Sn3Pb4S4Se3 (space group Cm), S-site Cl (site 3 of 4), 1 in 12; DFT-HSE06 (remark: doubtful: it includes the strain energy of another functional's geometry); substitutional energy: -0.30 eV
silver indium telluride (space group I-42d), In-site Sb, 1 in 10; DFT-HSE06; substitutional energy: 1.82 eV
SnSi7Ge8 (space group P-4m2), Si-site Pb (site 3 of 4), 1 in 14; SOGGA (remark: doubtful: it includes the strain energy of another functional's geometry); substitutional energy: 0.97 eV
Sn2Tl2S3 (space group C2/c), Sn-site Ge, 1 in 8; optB86b-vdW (remark: doubtful: it includes the strain energy of another functional's geometry); substitutional energy: 0.44 eV
NaCl-type neptunium monophosphide, Np-site Hf, 1 in 16; DFT-PBEsol; substitutional energy: -1.63 eV
Ag2La5Sb (space group I4/mcm), Ag-site Li, 1 in 8; DFT-HSE06; substitutional energy: 0.75 eV
TaBi2NaO6 (space group R3), Ta-site Zr, 1 in 4; DFT-r2SCAN; substitutional energy: 0.68 eV
Pd6VTa (space group P4/mmm), Ta-site Zr, 1 in 4; DFT-r2SCAN; substitutional energy: -1.47 eV
FeIr6Pt (space group P4/mmm), Ru substituting for Ir (next to 2 Fe, 8 Ir and 2 Pt), 1 in 24; MACE-MPA-0 (machine-learned potential); substitutional energy: 0.04 eV
fergusonite LuNbO4 (space group C2/c), Ag substituting for Nb, 1 in 4; DFT-r2SCAN; substitutional energy: 13.16 eV
Sc4ZnC2Bi (space group P-6m2), Sc-site Lu (site 2 of 2), 1 in 16; PET-MAD-S 1.6 (machine-learned potential); substitutional energy: -0.09 eV
TlPO4 (space group Cmcm), In substituting for Tl, 1 in 6; DFT-PBEsol; substitutional energy: -2.55 eV